clean (111) surface of copper, surface Cu atom (bonded to 9 Cu, and to B and Cl of the adsorbate; 0.1 Å above the adsorbate-free surface's top heavy atom; one of 3 alike) beside intact adsorbed BCl3, adsorbed at a surface density of 1.14 × 10¹⁴ per cm² by RPBE ΔSCF on r2SCAN+rVV10 geometries (remark: its lab check passed, but had no case like this) => Cu 2p3/2 binding energy (referenced to the Fermi level, calibrated to one measured line) 932.79 eV, XPS chemical shift of Cu 2p3/2 from the substrate component -0.02 eV